With r²SCAN, we obtain for a (100)-oriented tetragonal BaMnIrAs2 surface in I-4m2, no. 119 (slab thickness = 7.9 Å) (remark: not the ground state) a net magnetization of 0.70 μB per atom.
Calculations on a (100)-oriented tetragonal CeNi2Ge2 surface in I4/mmm, no. 139 (slab thickness = 6.1 Å) with PBEsol+SOC yield a net magnetization of 0.10 μB per atom.
Calculations on UCuPO in P4/nmm with HSE yield a net magnetization of 0.50 μB per atom.
Calculations on a (110)-oriented cubic WMn2Ga surface in Fm-3m, no. 225 (slab thickness = 6.2 Å) with r²SCAN yield a net magnetization of 1.46 μB per atom.
Calculations on orthorhombic Mn3FeZn2Al2 in Fmmm, no. 69 with r2SCAN-L yield a net magnetization of 1.33 μB per atom.
With r²SCAN, we obtain for tetragonal Mn3Co in I4/mmm, no. 139 (remark: doubtful) a net magnetization of 0.38 μB per atom.
With r2SCAN+rVV10, we obtain for tetragonal VCo2Ge in I4/mmm, no. 139 a net magnetization of 0.75 μB per atom.
With mTASK, we obtain for orthorhombic FeCo2Ni5 in Cmmm, no. 65 a net magnetization of 1.35 μB per atom.
Calculations on a (110)-oriented tetragonal Ti2CoZn surface in P4/mmm, no. 123 (slab thickness = 6.3 Å) with SOGGA yield a net magnetization of 0.12 μB per atom.
With SOGGA, we obtain for tetragonal BaCoSi in P4/nmm, no. 129 a net magnetization of 0.04 μB per atom.
Calculations on a (11-20)-oriented surface of trigonal cobalt aluminide (CoAl) in P3m1, no. 156 (slab thickness = 4.0 Å) with r²SCAN yield a net magnetization of 0.89 μB per atom.
With GGA-PBEsol, we obtain for the (110) surface of Ti5Fe4Rh in P4/mmm (8.3 Å film) a net magnetization of 0.03 μB per atom.
With r²SCAN, we obtain for monoclinic CoRh2Pd12 in C2/m, no. 12 (remark: doubtful: the cells may be in different spin or electronic states, so their differences needn't come from the stated change) a net magnetization of 0.63 μB per atom.
Calculations on a (010)-oriented surface of monoclinic copper germanate (CuGeO3) in P21/c, no. 14 (slab thickness = 6.8 Å) with HSE (remark: doubtful: two programs disagree under PBEsol) yield a net magnetization of 0.20 μB per atom.
Calculations on tetragonal Ti5NbCo4 in P4/mmm, no. 123 with GGA-PBEsol yield a net magnetization of 0.20 μB per atom.
Calculations on the (11-20) surface of RuCo2Ag in P3m1 (7.9 Å film) with GGA-PBEsol yield a net magnetization of 0.87 μB per atom.
With HISS, we obtain for tetragonal YbMn2Ge2 in I4/mmm, no. 139 a net magnetization of 1.55 μB per atom.
With HSE, we obtain for a (001)-oriented tetragonal Ir2NiO6 surface in P42/mnm, no. 136 (slab thickness = 4.6 Å) a net magnetization of 0.22 μB per atom.
With r²SCAN, we obtain for a (10-11)-oriented hexagonal ZrMn6Ge6 surface in P6/mmm, no. 191 (slab thickness = 7.7 Å) a net magnetization of 1.27 μB per atom.
Calculations on rhombohedral Fe3SnGe in R-3m, no. 166 with MS-B86bl yield a net magnetization of 1.20 μB per atom.
Calculations on the (101) surface of Fe8Si in I4/mmm (9.3 Å film) with HSE yield a net magnetization of 2.50 μB per atom.
Calculations on tetragonal PrZnSbO in P4/nmm, no. 129 with TASK yield a net magnetization of 0.51 μB per atom.
With GGA-PBEsol, we obtain for the (101) surface of Fe6Co2N in I4/mmm (16.5 Å film) a net magnetization of 1.92 μB per atom.
Calculations on a freestanding sheet of orthorhombic CoTeMoO6 in P21212, no. 18 (2-layer stack) with r²SCAN (remark: not the ground state) yield a net magnetization of 0.33 μB per atom.
Calculations on orthorhombic NbCo3 in Pmmn, no. 59 with OFR2 yield a net magnetization of 0.45 μB per atom. In experiments on NbCo3 (C15, Fd-3m), the saturation moment per atom is 0.128 μB.
Calculations on monoclinic iron(II) fluoride (FeF2) in C2/m, no. 12 with DFT-LDA (remark: not the ground state) yield a net magnetization of 1.33 μB per atom. In the lab, FeF2 (amorphous) shows a saturation moment per atom of 1.3 μB (film, approximate; saturated at high field, below 21 K, magnetization).
Calculations on a (100)-oriented surface of tetragonal gadolinium oxychloride (GdOCl) in P4/nmm, no. 129 (slab thickness = 5.8 Å) with PBEsol+SOC yield a net magnetization of 2.32 μB per atom.
With HSE, we obtain for the (110) surface of CoPt2Ni in Pmm2 (8.6 Å film) (remark: doubtful: the cells may be in different spin or electronic states, so their differences needn't come from the stated change) a net magnetization of 1.03 μB per atom.
With HISS, we obtain for monoclinic V3Se4 in C2/m, no. 12 (remark: not the ground state) a net magnetization of 0.19 μB per atom.
Calculations on MnCu3Al4 in P4/mmm with HISS yield a net magnetization of 0.39 μB per atom.
Calculations on B19 TiAu in Pmma with GGA-PBEsol yield a net magnetization of 0.25 μB per atom.
With SOGGA, we obtain for tetragonal Ti4IrCo in P4/mmm, no. 123 a net magnetization of 0.04 μB per atom.